According to r²SCAN, yttrium rhodium silicide (Y$_3$Rh$_7$Si$_4$) (space group C2/m) has a states at the Fermi level per eV per atom of its element (Y 4d) of 0.38, a states at the Fermi level per eV per atom of its element (Rh 4d) of 0.33 and a states at the Fermi level per eV per atom of its element (Si 3p) of 0.25.